First-principles data

Compound  Case  Method  Remark  C_Q (e²qQ/h) of ¹¹⁵In [MHz]
non-crystalline In-Ga oxide of metal composition In:Ga = 2:1  In atom (bonded to 6 O; to 5 O without the defect; 3.58 Å from the defect) at an O vacancy (charge +2; the missing O was bonded to 2 In and 1 Ga; nearest metals Ga at 1.9 Å, In at 2.5 Å, In at 2.8 Å, In at 3.2 Å and In at 3.6 Å)  LAK on r2SCAN geometries  such values missed their lab check, which had only other elements; a learned potential made the glass; includes a lasting rearrangement of the glass  -94